PBEsol gives substitutional carbon on the nitrogen site (C<sub>N</sub>) (next to 2 Ge) in ZnY<sub>2</sub>GeN<sub>4</sub> (space group Pm, No. 6) (1 in 16) a net spin moment of the cell of 1 μB and a largest spin moment on one atom of 0.478 μB. PBEsol+U predicts that substitutional titanium on the yttrium site (Ti<sub>Y</sub>) in 2H-CuYO<sub>2</sub> (space group P6<sub>3</sub>/mmc, No. 194) (1 in 8) has a net spin moment of the cell of 1 μB and a largest spin moment on one atom of 0.935 μB. LAK gives a neutral osmium-on-lithium antisite defect (Os<sub>Li</sub>) (6-fold site) in OsLi<sub>4</sub>H<sub>6</sub> (space group R-3c, No. 167) (44-atom cell) a net spin moment of the cell of 1 μB and a largest spin moment on one atom of 0.706 μB. PBEsol predicts that a neutral niobium vacancy (V<sub>Nb</sub>) (site 4 of 5) in FeWNb<sub>14</sub> (space group P4/mmm, No. 123) (32-atom cell) (remark: doubtful) has a net spin moment of the cell of 0.240 μB. MVS predicts that substitutional iron on the indium site (Fe<sub>In</sub>) (site 1 of 8) in In<sub>4</sub>P<sub>3</sub>As (space group Pm, No. 6) (1 in 16) has a net spin moment of the cell of 5 μB and a largest spin moment on one atom of 3.733 μB. PBEsol predicts that substitutional germanium on the boron site (Ge<sub>B</sub>) in Sr<sub>3</sub>B<sub>2</sub>O<sub>6</sub> (space group R-3c, No. 167) (1 in 8) has a net spin moment of the cell of 1 μB and a largest spin moment on one atom of 0.117 μB. PBEsol predicts that a neutral chlorine vacancy (V<sub>Cl</sub>) in cubic rubidium magnesium trichloride (40-atom cell) has a net spin moment of the cell of 1 μB and a largest spin moment on one atom of 0.065 μB. r2SCAN predicts that substitutional phosphorus on the sulfur site (P<sub>S</sub>) (site 2 of 3) in beta-lanthanum disulphide (1 in 32) (remark: doubtful: the moment doesn't fit the electron count, so bands are partly filled on this k-mesh) has a net spin moment of the cell of 0.577 μB and a largest spin moment on one atom of 0.215 μB. rVV10 gives substitutional gallium on the germanium site (Ga<sub>Ge</sub>) in germanium(II) iodide (GeI<sub>2</sub>) (space group P6<sub>3</sub>mc, No. 186) (1 in 8) (remark: doubtful: the moment doesn't fit the electron count, so bands are partly filled on this k-mesh) a net spin moment of the cell of 0.556 μB and a largest spin moment on one atom of 0.144 μB. r²SCAN+rVV10 gives substitutional magnesium on the iron site (Mg<sub>Fe</sub>) in FeSr<sub>2</sub>O<sub>3</sub>F (space group I4mm, No. 107) (1 in 4) a net spin moment of the cell of 4 μB and a largest spin moment on one atom of 3.751 μB. r2SCAN gives substitutional tin on the niobium site (Sn<sub>Nb</sub>) in niobium oxide phosphate (NbPO<sub>5</sub>) (space group P4/nmm, No. 129) (1 in 4) a net spin moment of the cell of 1 μB and a largest spin moment on one atom of 0.606 μB. mTASK predicts that substitutional chlorine on the oxygen site (Cl<sub>O</sub>) (site 3 of 4) in shortite Ca<sub>2</sub>Na<sub>2</sub>C<sub>3</sub>O<sub>9</sub> (2.78% Cl) has a net spin moment of the cell of 1 μB and a largest spin moment on one atom of 0.354 μB. r²SCAN+rVV10 gives substitutional vanadium on the tin site in SnFeAg<sub>2</sub>Se<sub>4</sub> (space group Pmn2<sub>1</sub>, No. 31) (1 in 4) a net spin moment of the cell of 1 μB and a largest spin moment on one atom of 3.401 μB. rVV10 gives substitutional phosphorus on the sulfur site (P<sub>S</sub>) (site 2 of 3) in Al<sub>2</sub>Ga<sub>6</sub>Se<sub>5</sub>S<sub>3</sub> (space group P3m1, No. 156) (1 in 9) (remark: doubtful) a net spin moment of the cell of 0.125 μB and a largest spin moment on one atom of 0.041 μB. r²SCAN+D3(BJ) gives substitutional zirconium on the zinc site (Zr<sub>Zn</sub>) in chalcopyrite zinc tin diphosphide (1 in 10) a net spin moment of the cell of 2 μB and a largest spin moment on one atom of 0.700 μB. HSE06 predicts that a neutral phosphorus vacancy (V<sub>P</sub>) (site 3 of 4) in In<sub>2</sub>PAs (space group P3m1, No. 156) (48-atom cell) (remark: doubtful) has a net spin moment of the cell of 1 μB. r²SCAN+rVV10 predicts that substitutional nickel on the copper site (Ni<sub>Cu</sub>) in CrCuSr<sub>2</sub>O<sub>3</sub>S (space group P4/nmm, No. 129) (12.5% Ni) has a net spin moment of the cell of 24.99 μB and a largest spin moment on one atom of 2.433 μB. PBEsol gives a neutral zinc vacancy (V<sub>Zn</sub>) in Zn<sub>2</sub>MgO<sub>3</sub> (space group P-3m1, No. 164) (24-atom cell) a net spin moment of the cell of 1.999 μB and a largest spin moment on one atom of 0.242 μB. LDA gives a neutral sodium-on-nickel antisite defect (Na<sub>Ni</sub>) in SnNiNa<sub>2</sub>O<sub>4</sub> (space group P2/m, No. 10) (32-atom cell) a net spin moment of the cell of 5 μB and a largest spin moment on one atom of 1.278 μB. r2SCAN gives a neutral phosphorus vacancy (V<sub>P</sub>) in MgBaPF (space group P4/nmm, No. 129) (64-atom cell) (remark: doubtful: the moment doesn't fit the electron count, so bands are partly filled on this k-mesh) a net spin moment of the cell of 0.750 μB and a largest spin moment on one atom of 0.025 μB. r²SCAN+D4 predicts that Bi<sub>2</sub>CN<sub>17</sub> (space group P1, No. 1) (middle pair) has a net spin moment of the cell of 2 μB and a largest spin moment on one atom of 0.393 μB. r2SCAN gives substitutional silicon on the antimony site (Si<sub>Sb</sub>) (3-fold site) in orthorhombic antimony(III) sulfide (1 in 16) a net spin moment of the cell of 1 μB and a largest spin moment on one atom of 0.262 μB. r²SCAN+rVV10 gives substitutional nickel on the zinc site (Ni<sub>Zn</sub>) in zinc telluride (ZnTe) (space group F-43m, No. 216) (1 in 27) a net spin moment of the cell of 2 μB and a largest spin moment on one atom of 1.129 μB. r²SCAN+D3(BJ)-ATM predicts that a neutral Hf vacancy in Hf2WIrO8 (space group Cmmm) (24-atom cell) has a net spin moment of the cell of 2 μB and a largest spin moment on one atom of 0.836 μB. PBEsol predicts that substitutional molybdenum on the silicon site (Mo<sub>Si</sub>) (site 1 of 3) in moissanite-6H (carborundum) (4.17% Mo) (remark: doubtful: the moment doesn't fit the electron count, so bands are partly filled on this k-mesh) has a net spin moment of the cell of 1.75 μB and a largest spin moment on one atom of 0.847 μB. r2SCAN predicts that Sb substituting for Mg in Mg2TeO5 (space group C2/c) (1 in 12) has a net spin moment of the cell of 1 μB and a largest spin moment on one atom of 0.194 μB. LDA predicts that a neutral zirconium-on-copper antisite defect (Zr<sub>Cu</sub>) (next to 1 Cu, 2 S, 2 Te and 2 Zr) in ZrCu<sub>2</sub>STe<sub>2</sub> (space group P-1, No. 2) (24-atom cell) (remark: doubtful) has a net spin moment of the cell of 0.000 μB and a largest spin moment on one atom of 0.000 μB. vdW-DF gives substitutional phosphorus on the lithium site (P<sub>Li</sub>) in FeLa<sub>2</sub>LiO<sub>6</sub> (space group R-3, No. 148) (1 in 4) (remark: not the ground state) a net spin moment of the cell of 14 μB and a largest spin moment on one atom of 2.999 μB. mTASK predicts that substitutional scandium on the strontium site (Sc<sub>Sr</sub>) in strontium selenate (SrSeO<sub>4</sub>) (space group P2<sub>1</sub>/c, No. 14) (1 in 4) has a net spin moment of the cell of 1 μB and a largest spin moment on one atom of 0.357 μB. PBEsol gives a neutral chlorine vacancy (V<sub>Cl</sub>) in CoLiRb<sub>2</sub>Cl<sub>6</sub> (space group P-3m1, No. 164) (30-atom cell) a net spin moment of the cell of 1 μB and a largest spin moment on one atom of 0.901 μB. PBEsol predicts that substitutional carbon on the nitrogen site (C<sub>N</sub>) (7-fold site) in Sr<sub>3</sub>Li<sub>4</sub>Si<sub>2</sub>N<sub>6</sub> (space group C2/m, No. 12) (1 in 18) has a net spin moment of the cell of 1 μB and a largest spin moment on one atom of 0.368 μB. PBEsol predicts that substitutional tellurium on the indium site (Te<sub>In</sub>) in monoclinic indium orthoniobate (1 in 4) has a net spin moment of the cell of 0.968 μB and a largest spin moment on one atom of 0.138 μB.